Calculated properties

orthorhombic CuSiSO2 (space group Pmc21), pressure: 1 GPa; HSE06+D3(BJ) (remark: doubtful); calculated band gap: 0.65 eV
rhombohedral ordered Ga0.375Al0.625As0.5Sb0.5 (space group R3m); PET-OMAD-S (machine-learned potential); elastic constant C44: 27.47 GPa; Poisson's ratio (Hill average): 0.270; Vickers hardness (empirical estimate): 4.548 GPa; longitudinal speed of sound in a polycrystal: 4.590 km/s; transverse speed of sound in a polycrystal: 2.575 km/s; elastic Debye temperature: 288.6 K
GaAl5PAs5 (space group P3m1); r2SCAN meta-GGA; lowest optical phonon at the zone centre (negative if imaginary): 45.03 cm⁻¹
monoclinic V4Mo2N3 (space group C2); r2SCAN meta-GGA; volume: 11.0 Å³ per atom
monoclinic Pb3ZnSn2S6 (space group C2/m); HSE06 hybrid DFT; calculated smallest direct gap: 0.855 eV
orthorhombic Sr2PdPtAg2Ge4 (space group C222); MACE-MPA-0 (machine-learned potential); bulk modulus: 67 GPa
monoclinic AgBSe2 (space group C2/m); DFT-LDA; density of states within about 0.2 eV of the Fermi level: 0.287 states/eV per atom
tetragonal B2NP (space group I-42d); LAK; mean electron effective mass: 0.40 electron masses
monoclinic MgOBr (space group C2/m); rVV10; volume: 17.8 Å³ per atom
Cs2Rb2OAt2 (space group I4/mmm); DFT-LDA (remark: doubtful: it includes the strain energy of another functional's geometry); formation energy: -1.42 eV per atom
ZnO (space group F-43m); HSE06 hybrid DFT; calculated band gap: 2.39 eV [lab value: band gap 3.27 eV (zinc blende)]
trigonal Rh3Ag2Sb (space group P-3m1), +2.4% isotropic strain within the (0001) plane; HSE06 hybrid DFT; calculated band gap: 0.00 eV